GGA-PBEsol gives Si at the Σ = 9 (114)[1-10] symmetric tilt grain boundary in bcc Mo (areal solute density 1.19 atoms/nm²) (remark: the same calculation in r2SCAN missed its lab check) a segregation energy from its most stable site in bulk Mo (negative if bound) (most stable site) of -1.20 eV.